Computed values

MnHfSe4 (space group P2/m) | r²SCAN+rVV10 | single-crystal elastic constant C46: 4.2 GPa
monoclinic HgPu(SO₄)₂ (space group C2/m) | r²SCAN+rVV10 | degree of spin polarization of the current: 100 %
BaAg2Bi2 (space group I4/mmm) | r²SCAN+rVV10 | Ba-5d N(EF) per eV per Ba atom: 0.45 | Ag-4d N(EF) per eV per Ag atom: 0.056 | Bi-6s N(EF) per eV per Bi atom: 0.045 | Bi-6p N(EF) per eV per Bi atom: 0.63
trigonal Sr₂Ca₃Mg₄ (space group P-3m1) | r2SCAN meta-GGA | E_form: -0.03 eV atom⁻¹